Computed values

Crystal & Symmetry & Case & Theory & Result & experiment \\
\hline
BaSr4Sc & Amm2 & - & DFT (r2SCAN) & density of states within about 0.2 eV of the Fermi energy 2.012 states/eV per atom & - \\
Lu2BiO2 & I4/mmm & - & LAK & density of states within about 0.2 eV of the Fermi energy 0.106 states/eV per atom & - \\
W2N & P-31m & at the lattice parameters of Cr2N & DFT (PBEsol) & density of states within about 0.2 eV of the Fermi energy 0.391 states/eV per atom; VRH shear modulus G 292.4 GPa; modulus of elasticity (Hill average) 799.4 GPa; elastic modulus C11 1348 GPa; elastic modulus C12 701.1 GPa; elastic modulus C13 925.2 GPa & W2N (fcc, Fm-3m): Young's modulus = 295 GPa (film, 298 K, nanoindentation) \\
Pt2TiSSe5 & P3m1 & - & v2-sregTM & density of states within about 0.2 eV of the Fermi energy 0.158 states/eV per atom & - \\
MnCrW2 & Fm-3m & - & rev-vdW-DF2 & density of states within about 0.2 eV of the Fermi energy 0.869 states/eV per atom; Fermi-surface average of vF 3.199 10⁵ m/s; elastic modulus C12 214.6 GPa; elastic modulus C44 111.9 GPa & - \\
SnInCu & F-43m & - & DFT (r2SCAN) & density of states within about 0.2 eV of the Fermi energy 0.342 states/eV per atom; Fermi-surface average of vF 11.85 10⁵ m/s; VRH shear modulus G 26.93 GPa; modulus of elasticity (Hill average) 72.00 GPa; elastic modulus C11 114.0 GPa; elastic modulus C12 53.09 GPa & - \\
Pt5Ru & C2/m & at 16 GPa & DFT (PBEsol) & density of states within about 0.2 eV of the Fermi energy 1.339 states/eV per atom; VRH shear modulus G 131.6 GPa; modulus of elasticity (Hill average) 353.8 GPa; Poisson's ratio (Hill) 0.345; isotropic aggregate VP 5.118 km/s; polycrystalline transverse sound velocity 2.491 km/s & - \\
CoVGe & I4mm & - & hybrid DFT (HSE06) & density of states within about 0.2 eV of the Fermi energy 0.478 states/eV per atom; Fermi-surface average of vF 1.963 10⁵ m/s & - \\
NbZr3CN3 & P4/mmm & - & DFT (PBEsol) & density of states within about 0.2 eV of the Fermi energy 0.349 states/eV per atom; VRH shear modulus G 177.6 GPa; modulus of elasticity (Hill average) 439.2 GPa; elastic modulus C11 591.8 GPa; elastic modulus C12 112.0 GPa; elastic modulus C13 112.5 GPa & - \\
IrTi & P4/mmm & [001] axis strained by -2.4%, remaining dimensions unchanged & vdW-DF-cx & density of states within about 0.2 eV of the Fermi energy 0.962 states/eV per atom; Fermi-surface average of vF 4.275 10⁵ m/s; applied uniaxial stress (σ > 0 for tension) -9.198 GPa & - \\
FeCo3Pd3 & Cm & - & hybrid DFT (HSE06) & density of states within about 0.2 eV of the Fermi energy 0.283 states/eV per atom; spin polarization ratio near the Fermi energy -23.03 %; largest single-site spin moment (m_max) 3.455 μB & - \\
Cu3Pt2Co2 & C2/m & - & optPBE-vdW & density of states within about 0.2 eV of the Fermi energy 1.064 states/eV per atom; spin polarization ratio near the Fermi energy -64.58 %; largest single-site spin moment (m_max) 1.669 μB & - \\
full-Heusler Co2VSi & - & - & hybrid DFT (HSE06) & density of states within about 0.2 eV of the Fermi energy 0.294 states/eV per atom; spin polarization ratio near the Fermi energy 99.80 %; largest single-site spin moment (m_max) 1.379 μB & - \\
Sn2GePb & I-42d & - & rSCAN & density of states within about 0.2 eV of the Fermi energy 0.078 states/eV per atom & - \\
Y5CN4 & I4/m & at the lattice parameters of Sc5CN4 & DFT (PBEsol) & density of states within about 0.2 eV of the Fermi energy 0.305 states/eV per atom & - \\
Pb3InPd2 & Fmm2 & - & hybrid DFT (HSE06) & density of states within about 0.2 eV of the Fermi energy 0.339 states/eV per atom; VRH shear modulus G 22.82 GPa; modulus of elasticity (Hill average) 62.05 GPa; Poisson's ratio (Hill) 0.359; isotropic aggregate VP 2.997 km/s; polycrystalline transverse sound velocity 1.404 km/s & - \\